DFT results

MgScZr2 (space group P4mm) was studied in PBEsol, where its calculated band-gap energy equals 0.00 eV.
Within HSE06, CoNiZnGe (110) (space group F-43m) (thickness t = 4.0 Å) is found to have a calculated band-gap energy of 0.00 eV.
The (010) surface of Ga3Al2P4Sb (space group Imm2) (7.9 Å film) was studied in HSE06, where its calculated band-gap energy equals 1.18 eV.
Within PBEsol+DMFT, a (100)-oriented slab of IrB (approximately 8 Å thick, with Rh on the outermost Ir sites) is found to have a calculated band-gap energy of 0.00 eV.
The (001) surface of K3WS4 (space group I-43m) (7.6 Å film) was studied in HSE06, where its calculated band-gap energy equals 0.00 eV.
Within r²SCAN+D3(BJ), HfZr2S2Te3Se (space group Cm) is found to have a calculated band-gap energy of 0.00 eV.
dehydroxylated pyrophyllite (Al2Si4O11) (space group P-1) was studied in HSEsol, where its calculated band-gap energy equals 6.05 eV.
The (11-20) surface of Sr2PdZn (space group R3m) (8.8 Å film) was studied in PBEsol, where its calculated band-gap energy equals 0.00 eV.
CsRhSe2 (space group P-3m1) was studied in r²SCAN, where its calculated band-gap energy equals 1.13 eV.
Within HSE06, MgCd3S3Se (010) (space group Cm) (thickness t = 8.3 Å) is found to have a calculated band-gap energy of 2.90 eV.
K2NaLiAg4I8 (space group P222) was studied in HSE06, where its calculated band-gap energy equals 2.76 eV.
ScPdP (10-10) (space group P-62m) (thickness t = 22.6 Å) was studied in HSE06, where its calculated band-gap energy equals 0.00 eV.
Within HSE06, FeSc2Ge2 (space group Immm) is found to have a calculated band-gap energy of 0.00 eV.
Within SOGGA, Zr2Ni2Sn (space group P4_2/mnm) is found to have a calculated band-gap energy of 0.00 eV.
Experiment gives bulk AgGaP2Se6 (β, trigonal) a band gap of 1.91 eV. Within HSE06+D3, a two-dimensional structure of AgGaP2Se6 (space group P-31c) (1 monolayer) is found to have a calculated band-gap energy of 1.94 eV.
Within GAM, wurtzite-derived orthorhombic ZnSnN2 (space group Pna2_1) is found to have a calculated band-gap energy of 0.54 eV.